Simulation summary

According to DFT-PBEsol, ordered Mg0.75Zn0.25O (Pm, #6) has a ΔH_f of -2.4 eV/atom. At the r2SCAN+D3(BJ) level, Hf4RhIn (P4/mmm) shows a ΔH_f of -0.4 eV/atom. According to DFT-PBEsol, L12 MnNi3 (+1.6% biaxial strain in the (001) plane) has a density of electronic states g(E) within roughly 0.2 eV on either side of the Fermi level of 1.127 states/eV per atom, an average Fermi velocity of 2.398 10⁵ m/s, a spin polarization near the Fermi level of 12.10 %, a maximum site-projected spin moment of 3.093 μ_B, an E_strained − E_unstrained of 4.222 meV/atom and a half-trace of the in-plane stress tensor (compression negative) of 3.882 GPa. As measured, unstrained MnNi3 (Cu3Au type, ordered, Pm-3m) has an ordered moment of 3.18 μB (for Mn, 298 K, neutron diffraction). According to hybrid DFT (HSE06), La2BiO2 (I4/mmm) (+3.38% shear strain between [001] and [100]) has a calculated E_g of 0.0 eV. At the SCAN level, HfAuAl (P-6m2, #187) (remark: doubtful: it includes the strain energy of another functional's geometry) shows a structural energy difference relative to the F-43m form of 61.39 meV/atom. At the DFT (r2SCAN) level, BeZn3S2Se2 (Cmm2) shows a lattice parameter a of 7.615 angstrom, a b of 7.659 angstrom, a unit-cell edge length c of 5.398 angstrom, a ρ of 4.507 g/cm3 and a mean NN distance of 2.254 angstrom. At the hybrid DFT (HSE06) level, BaAu2Sn2 (I4/mmm) (+3% shear strain between [110] and [001]) shows a calculated E_g of 0.0 eV. According to hybrid DFT (HSE06), MnIrCoGe (F-43m, #216) (at 12 GPa) has a lowest ω_opt(Γ) (< 0 if imaginary) of 197.6 cm-1. According to DFT-PBEsol, NbRu2 (I4/mmm, #139) has a cell volume per atom of 15 Å3/atom. At the r2SCAN+D3(BJ)-ATM level, Ga8SbP7 (F-43m) shows an enthalpy of mixing ΔH_mix from the F-43m end members GaP and GaSb of 42.45 meV/atom. According to hybrid DFT (HSE06), Mg2Pb3S3Se2 (R-3m, #166) (-1% biaxial strain in the (10-10) plane) has a calculated E_g (direct) of 1.322 eV, an E_strained − E_unstrained of 1.568 meV/atom and a half-trace of the in-plane stress tensor (compression negative) of -1.056 GPa. At the DFT-PBEsol level, Zn3STe2 (P3m1, #156) shows a K_0 of 56 GPa.